cubic diamond (C), Pt on a lattice site, charge -1, spin 3/2, about Td symmetry, nucleus: C with 4 C at 1.52 to 1.55 Å, 3.94 Å from the atom with the most spin, mean of 12 alike | DD-PBE0 on HSE06 geometries | ¹³C Fermi contact term a: 13.6 MHz | b(¹³C) (where A∥ = a + 2b): 1.18 MHz | integrated spin magnetization in the atom's Voronoi volume: 0.029 electrons
4H-SiC, S substituting for C complexed with the Si vacancy, 4H polytype, charge 0, spin 1, on the hexagonal site of C and the hexagonal site of Si, about Cs symmetry, nucleus: C with 3 Si at 1.82 Å, 3.33 Å from the atom with the most spin | HSE06 hybrid DFT | ¹³C Fermi contact term a: 52.8 MHz | b(¹³C) (where A∥ = a + 2b): 19.6 MHz | integrated spin magnetization in the atom's Voronoi volume: 0.442 electrons | s-orbital spin population in the atom's PAW sphere: 0.022 electrons | p-projected spin magnetization within the atom's PAW sphere: 0.226 electrons